Computed values

r²SCAN gives Ag2CdGeSeTe3(010) (Cm) (thickness t = 13.3 Å) a surface energy per unit area of 0.37 J/m2.

SevenNet-l3i5 (machine-learned potential) predicts that Se substituting for Te in NiTe (R3m) (1 in 15) has an energy of substitution of -0.05 eV.

r²SCAN gives Zn3Cd3SnGe5As12 (P1) (remark: doubtful: the gap is so narrow that the bands may be inverted) a reciprocal of the direction-averaged inverse hole effective mass of 0.051 m_e.

B3PW91 predicts that a neutral Se vacancy (site 6 of 6) in WMo3Se6Te2 (Cm) (24-atom cell) has a calculated largest energy gap near the Fermi level of 1.169 eV and a calculated energy gap between occupied and unoccupied states of 1.169 eV.

N12-SX gives a sheet of ZrBrCl (R3m) (1 layer) a calculated direct gap Eg,dir of 2.146 eV.

r²SCAN gives VCr8(100) (I4/mmm) (thickness t = 8.5 Å) (remark: doubtful: a missing or small moment may come from starting with too little spin, or none) a separation of the closest pair of atoms of 2.231 Å.

PBEsol+DMFT predicts that D019 WCo3 has a max. long-lived d moment (PM state) of 0.239 Bohr magnetons and a largest unscreened (instantaneous) d-shell local moment of 1.462 Bohr magnetons.

GGA-PBEsol gives the (110) surface of Ta2VW3 (P4/mmm) (6.7 Å film) a surface energy per unit area of 3.21 J/m2.